[r²SCAN+rVV10] RbSmS2 (R-3m): conduction-band effective mass = 0.55 m_0
[r²SCAN+rVV10] C₈H₈FNO (Cc, no. 9): conduction-band effective mass = 1.30 m_0
[r2SCAN meta-GGA] YMg₃P₃ (P6₃/mmc, no. 194): conduction-band effective mass = 0.50 m_0
[r²SCAN+rVV10] C₁₃H₁₆F₃NO (P1̄, no. 2): conduction-band effective mass = 6.80 m_0
[r2SCAN meta-GGA] Cs₃PbHg₂F₉ (P3̄m1, no. 164): conduction-band effective mass = 0.47 m_0
[r2SCAN meta-GGA] PbBeSi₂O₆ (C2/c, no. 15): conduction-band effective mass = 1.30 m_0
[r2SCAN meta-GGA] TlAg(BF₄)₂ (R3̄, no. 148): conduction-band effective mass = 0.79 m_0
[r²SCAN+rVV10] SrAuScTe₃ (P2₁/m, no. 11): conduction-band effective mass = 0.45 m_0
[r²SCAN+rVV10] K₂LiTmCl₆ (P2₁/c, no. 14): conduction-band effective mass = 5.50 m_0
[r2SCAN meta-GGA] ZrFeIrAl (F4̄3m, no. 216): conduction-band effective mass = 0.66 m_0
[r²SCAN+U] LiCaMoF₆ (P4₂nm, no. 102): conduction-band effective mass = 3.30 m_0
[r2SCAN meta-GGA] Ac2WN4 (C2/m): conduction-band effective mass = 0.47 m_0
[r²SCAN+rVV10] C₆H₈NO₃P (P2₁, no. 4): conduction-band effective mass = 3.00 m_0
[r²SCAN+rVV10] Cs₃YU₂Se₆ (C2/m, no. 12): conduction-band effective mass = 0.45 m_0
[r²SCAN+rVV10] Ra3V2S8 (R-3m): conduction-band effective mass = 2.30 m_0
[r²SCAN+rVV10] YI2Cl (C2/m): conduction-band effective mass = 1.50 m_0
[r²SCAN+rVV10] RbMgInBr₆ (P3̄1c, no. 163): conduction-band effective mass = 0.86 m_0
[r2SCAN meta-GGA] BiIr2O6 (P-31m): conduction-band effective mass = 7.50 m_0
[r2SCAN meta-GGA] Mg6ZrS8 (Fm-3m): conduction-band effective mass = 0.98 m_0
[r2SCAN meta-GGA] BaAgScSe₂S (Cmcm, no. 63): conduction-band effective mass = 0.84 m_0
[r2SCAN meta-GGA] BaZn₃Sn₄O₁₂ (Im3̄, no. 204): conduction-band effective mass = 0.24 m_0
[r2SCAN meta-GGA] CeYPdSe₃ (Cmcm, no. 63): conduction-band effective mass = 2.20 m_0
[r2SCAN meta-GGA] ZnPdF₆ (R3̄, no. 148): conduction-band effective mass = 3.50 m_0
[r2SCAN meta-GGA] CaTi₃O₇ (Pnma, no. 62): conduction-band effective mass = 1.50 m_0